Computed values

crystal, system, theory, remark, result
the reaction N2H4* → NH2NH* + H* on Ru(0001) precovered with 1.3 PhEt per nm², "1.59 nm² cell, PhEt: ethylbenzene", r²SCAN+rVV10//rev-vdW-DF2, not checked against measurements, "reaction energy relative to isolated adsorbed species, without coadsorbate interactions -0.84 eV"
CH3C(O)CHC(O)CH2O(a) → CH3C(O)CHC(O)CHO(a) + H(a) on the Cu(111) facet, -, optB88-vdW//rev-vdW-DF2, not checked against measurements, "reaction energy relative to isolated adsorbed species, without coadsorbate interactions 0.49 eV"
the reaction Mo(N(CH3)2)2* + H* → Mo(N(CH3)2)* + HN(CH3)2* on Mo(111), -, optB88-vdW//rev-vdW-DF2, this method puts whole depositions too far uphill, "reaction energy relative to isolated adsorbed species, without coadsorbate interactions 0.70 eV"
"SiOCH model surface of methylated a-SiO2 (2.8 Si-CH3/nm², 1.4 OH/nm²)", "reaction OH* + BuPO3H2 → O2P(OH)Bu* + H2O (BuPO3H2 = butylphosphonic acid), A = 1.45 nm² per cell", HSE06-D3(BJ)//r²SCAN+rVV10, not checked against measurements; one patch of a glass that a learned potential made; the slab may have a lower form, "reaction energy before product desorption, relative to the separated reactants -0.90 eV; ΔEr for non-interacting reactants going to non-interacting products -0.42 eV; reaction energy from the separated reactants to the separated products, with the surface annealed -0.56 eV; desorption energy E_des of the gas-phase product 0.48 eV"
the reaction CNH2* → NH2* + C* on N/Ti-terminated TiN(100), -, rev-vdW-DF2, not checked against measurements, "reaction energy relative to isolated adsorbed species, without coadsorbate interactions 0.13 eV"
"H/GaN(0001), with the reaction site excluded from the H coverage", "reaction CH3* + H* → CH4(g) (recombinative desorption) at two neighbouring top atoms (Sc-CH3 and Ga-H), 3/4 ML H, 1.05 nm² supercell", rev-vdW-DF2//r²SCAN+rVV10, not checked against measurements, energy of reaction to the separated products 0.57 eV
CH* dissociation to C* and H* on the Ni/Si termination of NiSi(111), -, rev-vdW-DF2, not checked against measurements; the surface itself rearranges, "reaction energy relative to isolated adsorbed species, without coadsorbate interactions 0.42 eV"
non-crystalline Al2O3 with 7.2 surface OH groups per square nanometer, "reaction O-H* + CoCp2 → O-Co(C5H5)* + CpH (CoCp2 = bis(cyclopentadienyl)cobalt), A = 1.11 nm² per cell", r²SCAN+rVV10, not checked against measurements; one patch of a glass that a learned potential made; the slab has a lower form, "reaction energy before product desorption, relative to the separated reactants -0.05 eV"
"formation of adsorbed 1,5-cyclooctadiene and O* from cyclo[CH(O)CH2CH2CHCHCH2CH2CH]* on Ir(111)", "cod: 1,5-cyclooctadiene", rev-vdW-DF2, not checked against measurements, "reaction energy relative to isolated adsorbed species, without coadsorbate interactions -0.23 eV"
reaction Ni(tmeda)Cl* + AlH3Cl* → NiH(tmeda)Cl* + AlH2Cl* on Al/Ni-terminated NiAl(110), tmeda: tetramethylethylenediamine, optB88-vdW//rev-vdW-DF2, this method puts whole depositions too far uphill, "reaction energy relative to isolated adsorbed species, without coadsorbate interactions -0.25 eV"
clean W(110) surface, "etch step ClF3(g) → Cl (on 3 W) + F (on 1 W) + 2 F (each on 2 W) (ClF3 breaking its Cl-F bond), surface area of 1.13 nm² per cell", r²SCAN+rVV10, not checked against measurements, ΔE from the separated reactants to the product -13.03 eV
"HfSi(210) surface reaction SiH2I2* → SiHI2* + H* (Si-terminated slab, cell edges b < c < a)", -, optB88-vdW//rev-vdW-DF2, not checked against measurements; an adsorbate has partly split, "reaction energy relative to isolated adsorbed species, without coadsorbate interactions -0.51 eV"
"surface reaction SiIN(CH3)2(ad) → N(CH3)2(ad) + SiI(ad) on Si-terminated TiSi2(021) (C49 phase, axis order a < c < b)", -, RPBE//rev-vdW-DF2, not checked against measurements, "reaction energy relative to isolated adsorbed species, without coadsorbate interactions -0.34 eV"
reaction Ta((CH3)3CN)(NH)* → Ta((CH3)3CN)* + NH* on N-terminated ε-TaN(10-11), -, rev-vdW-DF2, this method puts whole depositions too far uphill, "reaction energy relative to isolated adsorbed species, without coadsorbate interactions 0.21 eV"
non-crystalline InGaZnO4 with 6.9 surface OH groups per square nanometer, "reaction [C6H6N]* + HfCl4 → Cl* + [C6H6N]HfCl3 at a full inhibitor layer of aniline (bound by aniline + OH* → C6H6N* + H2O; 4.3 per nm²), less one molecule per cell,, A = 1.16 nm² per cell", r²SCAN+rVV10, not checked against measurements; one patch of a glass that a learned potential made; the slab has a lower form, "reaction energy before product desorption, relative to the separated reactants -0.60 eV"
CH3CC(a) → CH2CC(a) + H(a) on the (110) face of CsCl-prototype RuSi terminated by both Ru and Si, -, rev-vdW-DF2, not checked against measurements, "reaction energy relative to isolated adsorbed species, without coadsorbate interactions 0.50 eV"
Si(100)-(2×1) surface with every surface dimer terminated by one Cl per atom, "etch step (*Si)GeCl3 + Cl2(g) → *SiCl + GeCl4(g) (Cl2 breaking the last Ge-Si back bond; once the site has reacted with 2 Cl2; Ge in place of the reacting Si atom), surface area of 1.18 nm² per cell", ωB97M-V//r²SCAN+rVV10, not checked against measurements; includes the strain of a crowded layer, "energy change of reaction, separated reactants to products after desorption -3.63 eV"